DFT results

We ran v2-sregTM on the (001) facet of calcium silver phosphide CaAg4P2 (space group P42/mnm) (d_slab = 10.2 Å) and found that its work function Φ is 4.52 eV.
We ran DFT-HSE06 on a (10-10) thin film of Ba-La-Ag compound Ba2LaAg6 (~7 Å slab cut parallel to {11-20} of the hexagonal parent structure, with Au occupying the outermost Ag sites) and found that its work function Φ is 2.76 eV.